GGA-PBEsol run on Pt6Cu5Sb in Immm, (001) surface, 5.9 Å film finished: density of states within about 0.2 eV of the Fermi level = 0.708 states/eV per atom